Calculated properties

trigonal CaCd₂P₂ (P-3m1) (-1.2% biaxial strain in the (0001) plane) was studied in GGA-PBEsol, where its ε⊥ (normal to the (0001) plane) equals 0.862 %.